First-principles data

1. bcc Mo Σ3 (111)[1-10] symmetric tilt grain boundary containing Ar solute, 0.69 nm² per solute atom: DFT (r2SCAN) (remark: this method missed its lab check) ΔE_seg for the most stable segregation site, bulk Mo substitutional reference (negative = attractive) -1.91 eV